Q: What does DFT-r2SCAN give for Ti at the Σ19(331)[1-10] STGB in fcc Al (segregation site: most compressed Al, boundary area per solute atom = 0.87 nm²) (remark: this method missed its lab check; may depend on the cell's size)?
A: The segregation energy ΔE_seg from a bulk Al substitutional site (negative if bound) is -0.08 eV.